Simulation summary

According to rev-vdW-DF2, the MoO2Cl2 adsorbate on a tetragonal MoSi2(112) slab with Si termination and a pre-existing Cl adlayer of 8.1 atoms nm⁻² (1.24 nm² of surface per periodic cell) (remark: the surface itself rearranges; the layer rearranges into a higher form than its reference, and a lower one may exist; it may split as it lands; the layer has a lower arrangement that the search missed; may include a further rebuilding of the surface) has a smallest bond length between Mo of the adsorbate and Si of the surface of 2.52 Å, a shortest Mo(adsorbate)–Mo(surface) bond length of 3.06 Å, a smallest bond length between Cl of the adsorbate and Si of the surface of 2.19 Å, a smallest bond length between O of the adsorbate and Si of the surface of 1.69 Å, a smallest bond length between O of the adsorbate and Mo of the surface of 2.11 Å and a longest Mo-Cl bond length in the adsorbate of 2.61 Å. At the rev-vdW-DF2 level, MoH2 adsorbed on Si-terminated Mo5Si3(110) shows a smallest bond length between Mo of the adsorbate and Si of the surface of 2.38 Å, a shortest Mo(adsorbate)–Mo(surface) bond length of 2.88 Å, a smallest bond length between H of the adsorbate and Mo of the surface of 1.86 Å and a d(Mo–H) in the adsorbate of 1.96 Å.